Ca4 Mn8 Na4 Sb5 Sn3 (P4mm, no. 99) by r²SCAN → formation enthalpy -0.54 eV atom⁻¹
Cu4 O8 Ra1 Sr1 (Pmmm, no. 47) by HSE06 → formation enthalpy -1.21 eV atom⁻¹
Be3 Ni2 Si1 (P-3m1, no. 164) by PBEsol → formation enthalpy -0.39 eV atom⁻¹
Be4Sn2O7 (P63mc) by r²SCAN → formation enthalpy -2.41 eV atom⁻¹